Calculated properties

compound & system & functional & remark & mean travel of the anions relative to the cations [Å] & effective charge of an anion over its travel [e] \\
\hline
polar orthorhombic (Pca21) HfO₂ with La on 6.25% of the cation sites and W on 3.12% of the cation sites & at zero stress, one Hf₂₉La₂WO₆₄ SQS realization, spatially uniform switching, roles of polar and spacer layers exchanged & r2SCAN+rVV10 & - & 0.565 & -1.95 \\
Be,O-codoped wurtzite GaN with 8.33% of the cation sites occupied by Be and 8.33% of the anion sites by O & zero external stress, single Ga₄₄Be₄N₄₄O₄ SQS cell, concerted ferroelectric switching via layered hexagonal geometry & r2SCAN+rVV10 & - & 1.271 & -2.88 \\
polar orthorhombic (Pca21) ZrO2 & (001) film at +2% biaxial strain, uniform polarization reversal with oxygen crossing the cation planes, through Pbcm & r2SCAN+rVV10 & - & 0.730 & -2.09 \\
polar orthorhombic (Pca21) ZrO₂ with In on 6.25% of the cation sites and Ta on 6.25% of the cation sites & at zero stress, one Zr₂₈In₂Ta₂O₆₄ SQS realization, spatially uniform switching, roles of polar and spacer layers exchanged & r2SCAN+rVV10 & - & 0.573 & -1.97 \\
polar orthorhombic (Pca21) ZrO2 with Ti on 6.25% of the cation sites & (111) film at 0% biaxial strain, one quasi-random Zr30Ti2O64 cell, uniform polarization reversal with the polar and spacer layers swapping roles & r2SCAN+rVV10 & - & 0.561 & -1.97 \\
polar orthorhombic (Pca21) HfO2 with Ca on 3.12% of the cation sites and compensating vacancies on 1.56% of the O sites & (111) film at +1% biaxial strain, one quasi-random Hf31CaO63 cell, uniform polarization reversal with oxygen crossing the cation planes, through Pbcm & r2SCAN+rVV10 & - & 0.715 & -2.03 \\
Pca2₁ Hf₀.₅Zr₀.₅O₂ with 12.5% Lu on cation sites, compensated by vacancies on 3.12% of O sites & fully relaxed, one Hf₁₄Zr₁₄Lu₄O₆₂ SQS, uniform switching through the tetragonal P4_2/nmc structure & r2SCAN+rVV10 & - & 0.408 & -2.01 \\
AlN (wurtzite), Zn content 4.17% and Zr content 4.17% of cation sites & zero external stress, single Al₄₄Zn₂Zr₂N₄₈ SQS cell, concerted ferroelectric switching via layered hexagonal geometry & r2SCAN+rVV10 & - & 1.170 & -2.97 \\
Pca2₁ HfO₂ with 3.12% Ba on cation sites, compensated by vacancies on 1.56% of O sites & (001) film with ε_xx = ε_yy = 0% in the film plane, one Hf₃₁BaO₆₃ SQS supercell, all polar units switched together via the tetragonal phase & r2SCAN+rVV10 & the tetragonal structure is distorted & 0.527 & -1.95 \\
wurtzite AlN with Lu on 33.3% of the cation sites & stress-free, one quasi-random Al32Lu16N48 cell, uniform polarization reversal through the layered hexagonal structure & r2SCAN+rVV10 & - & 1.100 & -3.01 \\
polar orthorhombic (Pca21) ZrO2 with Y on 6.25% of the cation sites, Ti on 3.12% of the cation sites and compensating vacancies on 1.56% of the O sites & stress-free, one quasi-random Zr29Y2TiO63 cell, uniform polarization reversal with oxygen crossing the cation planes, through Pbcm & r2SCAN+rVV10 & - & 0.721 & -2.02 \\
Pca2₁ Hf₀.₅Zr₀.₅O₂ with 6.25% Y on cation sites, compensated by vacancies on 1.56% of O sites & (001) film with ε_xx = ε_yy = +1% in the film plane, one Hf₁₅Zr₁₅Y₂O₆₃ SQS supercell, all polar units switched together via the tetragonal phase & r2SCAN+rVV10 & the tetragonal structure is no minimum here, so the path may pass by others & 0.516 & -1.92 \\
polar orthorhombic (Pca21) ZrO2 with Nd on 6.25% of the cation sites and compensating vacancies on 1.56% of the O sites & stress-free, one quasi-random Zr30Nd2O63 cell, uniform polarization reversal with the polar and spacer layers swapping roles & r2SCAN+rVV10 & - & 0.514 & -1.97 \\
polar orthorhombic (Pca21) HfO2 & (101) film at -2% biaxial strain, uniform polarization reversal through the tetragonal structure & r2SCAN+rVV10 & - & 0.597 & -1.96 \\
Sn-substituted Pca2₁ HfO₂, 18.8% of cation sites & fully relaxed, one Hf₂₆Sn₆O₆₄ SQS, uniform switching through the tetragonal P4_2/nmc structure & r2SCAN+rVV10 & the tetragonal structure is distorted & 0.526 & -1.91 \\
wurtzite Zn0.67Mg0.33O with Sn on 2.08% of the cation sites and compensating vacancies on 2.08% of the cation sites & stress-free, one quasi-random Zn30Mg16SnO48 cell, uniform polarization reversal through the layered hexagonal structure & r2SCAN+rVV10 & - & 1.066 & -2.00 \\